Simulation summary

When Ba$_4$SnZr$_5$O$_{15}$ (space group #65) is calculated with DFT (PBEsol), the electron effective mass m* is 0.90 m_e.
When AgHgAsS3 (space group Cc) (-4.5% biaxial strain in the (001) plane) is calculated with DFT (LDA), the electron effective mass m* is 0.75 m_e.
When W4SSe7 (space group P3m1) (+2.4% biaxial strain in the (0001) plane) is calculated with DFT (LDA), the electron effective mass m* is 0.46 m_e.
We ran DFT (LDA) on SrTiO$_3$ (space group #74) (-1.6% equibiaxial strain in (001)) and found that its electron effective mass m* is 0.56 m_e. As measured, SrTiO3 (phase not stated) has an electron mass of 5.1 m_e (7.5e+19 carriers per cm³, 4.2 K, density-of-states, all ellipsoids, n-type hydrogen-reduced, magnetic susceptibility).
When GaAl$_3$O$_6$ (space group #146) (+0.8% equibiaxial strain in (0001)) is calculated with DFT (PBE), the electron effective mass m* is 0.36 m_e.
When LiAg3O2 (space group Ibam) (+1% biaxial strain in the (001) plane) is calculated with DFT (PBE), the electron effective mass m* is 1.23 m_e.
When K$_2$BaGeO$_4$ (space group #82) (at p = 3 GPa) is calculated with WC, the electron effective mass m* is 0.42 m_e.
When ZrTi$_3$O$_8$ (space group #8) (ε$_{biax}$ = -3% in the (100) plane, all other strains zero) is calculated with revPBE, the electron effective mass m* is 1.68 m_e.
We ran DFT (PBEsol) on WO2Cl2 (space group Pmc21) (remark: doubtful) and found that its electron effective mass m* is 0.64 m_e.
We ran BLYP+U on Y2GeSiO7 (space group Cm) and found that its electron effective mass m* is 0.50 m_e.
We ran DFT (PBE) on Ca$_2$ZrTiO$_4$S$_2$ (space group #107) (remark: doubtful) and found that its electron effective mass m* is 0.91 m_e.
When SnWO5 (space group Pm) (+1% biaxial strain in the (001) plane, other dimensions held) is calculated with DFT (PBEsol) (remark: doubtful), the electron effective mass m* is 0.46 m_e.
When Ca4HfN4 (space group P-1) (+2% biaxial strain in the (100) plane, other dimensions held) is calculated with DFT (PBEsol), the electron effective mass m* is 0.38 m_e.
When CdS (space group P3m1) is calculated with DFT (LDA), the electron effective mass m* is 0.11 m_e. As measured, CdS (phase not stated) has an electron mass of 0.2 m_e (isotropic).
When Mg2Cd2SSeTe2 (space group Pmm2, No. 25) (-0.5% (001) biaxial strain) is calculated with DFT (PBEsol), the electron effective mass m* is 0.14 m_e.
When ottemannite Sn2S3 (space group Pnma) is calculated with DFT (r2SCAN) (remark: doubtful), the electron effective mass m* is 0.54 m_e.
We ran RPBE on ilmenite-type CaSnO$_3$ and found that its electron effective mass m* is 0.40 m_e.
When CaCdHg$_6$S$_8$ (space group #111) is calculated with DFT (PBE) (remark: doubtful: the gap is so narrow that the bands may be inverted), the electron effective mass m* is 0.04 m_e.
When ZrSi$_5$N$_8$ (space group #82) (+1.5% equibiaxial strain in (001)) is calculated with DFT (PBE) (remark: doubtful), the electron effective mass m* is 1.19 m_e.
We ran DFT (PBEsol) on InGaN2 (space group Cm) (-1.5% biaxial strain in the (010) plane) and found that its electron effective mass m* is 0.08 m_e.
We ran DFT (PBE) on PbGeTi$_2$O$_6$ (space group #107) (remark: doubtful) and found that its electron effective mass m* is 1.40 m_e.
When Y$_4$HfZrO$_{10}$ (space group #38) is calculated with DFT (r2SCAN), the electron effective mass m* is 0.52 m_e.
We ran DFT (PBEsol) on Ga$_6$AlAs$_7$ (space group #160) (uniaxial [1-100] strain of +1.5%) and found that its electron effective mass m* is 0.03 m_e.
We ran DFT (PBEsol) on CdZnTe2 (space group P3m1) (-0.8% biaxial strain in the (0001) plane) and found that its electron effective mass m* is 0.07 m_e.